Simulation summary

Within harmonic transition-state theory on r2SCAN+rVV10//rev-vdW-DF2, the splitting of adsorbed MoBr<sub>4</sub> into adsorbed MoBr<sub>3</sub> and one Br adatom on the Si-terminated (112) face of tetragonal MoSi<sub>2</sub> precovered with bromine at an areal density of 6.5 atoms/nm² (supercell area of 1.24 nm²) (remark: the same calculation in rev-vdW-DF2 missed its lab check on clean surfaces' barriers; the layer has a lower arrangement that the search missed; the saddle has no imaginary mode on a rigid slab; the surface itself rearranges; the layer rearranges into a higher form than its reference, and a lower one may exist; getting through the layer probably has a higher barrier; may be too fast, as any rise to the separated fragments isn't counted) is found to have a log10 of the reactive uptake coefficient at 300 °C, excluding site blocking by the layer of -20.6. Within harmonic transition-state theory on optB88-vdW//rev-vdW-DF2, the reaction Ir(MeCp)(cod)* → Ir(cyclo[CCH2CH2CHCHCH2CH2CH])(MeCp)* + H* on Ir(211) precovered with 5.5 H per nm² (1.82 nm² cell, cod: 1,5-cyclooctadiene) (remark: the same calculation in rev-vdW-DF2 missed its lab check on clean surfaces' barriers; the barrier may be far too high, as the path may not begin at the reactant's lowest pose; any barrier to entering the layer is left out; may be too fast, as any rise to the separated fragments isn't counted) is found to have a log10 of the reactive uptake coefficient at 300 °C, excluding site blocking by the layer of 0.0.